Calculated properties

Within ωB97M-V//ωB97X-D3(BJ), gaseous Co(OAc)3⁺ (doublet, cation of: tris(acetato)cobalt) is found to have a relative electronic energy of the quartet state (doublet = 0) of 0.51 eV. Within B2GP-PLYP-D3(BJ)//ωB97X-D3(BJ), gaseous CoCp(C2Me2)(CO)⁺ (doublet, cation of: (2-butyne)(carbonyl)(cyclopentadienyl)cobalt) (remark: spin-contaminated) is found to have a relative electronic energy of the quartet state (doublet = 0) of 0.94 eV.